Simulation summary

Task: estimate the DFT-PBEsol result for the band of the symmetric As-H stretch of AsH2 bonded to Ge (one mode per cell) at the reacting site after the step AsH3(g) → AsH2* + H* (at the two atoms of one dimer (bare Ge and bare Ge)) on Si(001)-(2×1):H surface (termination intact outside the sites involved) (simulation cell of 2.4 nm²) (remark: the product may have lower forms).
Answer: harmonic wavenumber 2080 cm-1

Q: What does r2SCAN+rVV10 give for a gain peak (mostly the O-H stretch of OH bonded to Hf; the lower in wavenumber of 2 such) in the infrared difference spectrum (after less before, reacting groups only, field normal to the surface, 20 cm-1 line width) of the step Hf-O-H* + SiCl4 → Hf-O-SiCl3* + HCl (earlier: HfCl4 binds at O-H and loses Cl as HCl, then H2O replaces the grafted group's Cl with OH, releasing HCl (three times)) on α-cristobalite SiO2(101) with a single-silanol density of 4.9 nm⁻² (simulation cell of 1.6 nm²) (remark: such values missed their lab check in r2SCAN+rVV10; the product may have lower forms)?
A: The harmonic wavenumber is 3819 cm-1.

Q: What does DFT-PBEsol give for the band of the Si-N stretch of NH2 bonded to Si (mixed with the motion of the slab's own bonds; 2 modes per cell) at the reacting site before the step N-MoF5* + NH3 → N-MoF4(NH2)* + HF (earlier: MoF6 binds at N-H and loses F as HF; one surface proton had also moved) on β-Si3N4(0001) surface terminated with 6.0 NH2 and 6.0 NH per nm² (simulation cell of 1.5 nm²) (remark: such values missed their lab check in r2SCAN+rVV10)?
A: The harmonic wavenumber (intensity-weighted mean) is 852 cm-1.